Calculated properties

[vdW-DF-cx] cubic MgZrPdZn in F-43m, (1 1 0)-oriented surface, 18.3-Å-thick slab: E_vac − E_F = 4.0 eV
[r2SCAN+D3(BJ)] TaW3S7Se in Cm, Br substituting for S (site 2 of 7), 1 in 14 (remark: doubtful: the average over energy may be far from the value at the Fermi level itself, and can even change the other way): density of states within about 0.4 eV of the Fermi energy = 0.216 states/eV per atom
[AM05] tetragonal Ba2Au6SiGe in P4mm (remark: doubtful: it includes the strain energy of another functional's geometry): formation energy referenced to the P4/nmm phases of BaAu3Ge and BaAu3Si = -1.756 meV atom⁻¹
[r2SCAN] trigonal TaNbSi3C5 in P3m1, Sb substituting for Ta, sublattice concentration 1/4: a = 3.191 Å, c lattice constant = 13.60 Å, average distance from the dopant site to its 4 nearest neighbors = 2.084 Å, relative change in mean atomic volume = 0.573 %
[HSE06] orthorhombic SrMg2CrN4 in Pmn2_1, P substituting for N (site 1 of 3), sublattice concentration 1/16: substitution energy E_sub = 0.8 eV
[SCAN+rVV10] BaSrMg4 in F-43m, neutral Sr interstitial, 24-atom cell: density of states within about 0.4 eV of the Fermi energy = 0.739 states/eV per atom
[PBEsol] VAu3 in Pmmn, W substituting for V, 1 in 8: a = 4.652 Å, lattice parameter b = 5.833 Å, c lattice constant = 4.812 Å, average distance from the dopant site to its 12 nearest neighbors = 2.837 Å, relative change in mean atomic volume = 0.160 %
[r2SCAN] Ag5Cu4 in I4mm, neutral Ag vacancy (site 1 of 5), 36-atom cell, Ag-rich: formation energy E_f = 0.8 eV
[r2SCAN+SOC] MoAlN2 in P3m1, (11-20) surface, 9.0 Å film: E_vac − E_F = 3.7 eV
[PBEsol] trigonal ZrNb2WN4 in P3m1, Ta substituting for Nb (site 1 of 2), sublattice concentration 1/8: substitution energy E_sub = 0.1 eV
[r2SCAN+D3(BJ)] monoclinic AgP2VS6 in P2/c (remark: not the ground state): net magnetization = 0.2 μB/atom
[PBEsol+DMFT] orthorhombic NiPtPd4Tl2 in Cmmm: largest local d moment surviving at long times in the paramagnet = 0.937 μB, largest instantaneous d-shell magnetic moment = 1.059 μB
[r2SCAN] Zn2BiSbO6 in R-3, neutral Zn-on-Sb antisite, 40-atom cell: mean radial displacement of the defect's first coordination shell (positive outward) = 0.082 Å, greatest distance moved by any host atom = 0.243 Å
[HSE06] tetragonal Pt2Ni in I4/mmm: net magnetization = 0.6 μB/atom
[r2SCAN] orthorhombic NbPtPd4 in Cmmm: Θ_D (elastic) = 333.2 K
[GAM] hexagonal KZnP in P6_3/mmc, (11-20)-oriented surface, 8.1-Å-thick slab: ionization potential (IP) = 3.7 eV